DFT results

Crystal; Space group; Case; Theory; Remark; Result
BrIZr; R3m; -; r2SCAN+D4; -; "ρ 5.81 g/cm3; decomposition energy (negative if stable) 41 meV per atom"
MoOS3Sr2; Cmcm; -; DFT-r2SCAN; -; enthalpy of formation -1.92 eV atom⁻¹
IrPtSnSiSb; Pc; no spin; r2SCAN+rVV10; -; volume per atom 19.6 Å3/atom
Ca3HfO5; P-1; spin polarisation off; DFT-r2SCAN; -; enthalpy of formation -3.37 eV atom⁻¹
Hg2GeBi4; P21/m; -; r2SCAN+rVV10; -; volume per atom 31.5 Å3/atom
ZrNb2N4; Pbcn; no spin; DFT-r2SCAN; -; enthalpy of formation -1.29 eV atom⁻¹
AsK2Se3; C2/m; -; r2SCAN+rVV10; -; net spin moment 0.00 μ_B/atom
Mn2PdGa; I4/mmm; -; DFT-r2SCAN; the magnetic order is undecided; net spin moment 0.73 μ_B/atom